Formula	Symmetry	Theory	Bulk modulus [GPa]
PdYAs	Pnma	r2SCAN	115
CrNb3P6O24	R3	r²SCAN+U	67
SnAlSc	Cmcm	r2SCAN	76
Sc3SiSe2	C2/c	r2SCAN	84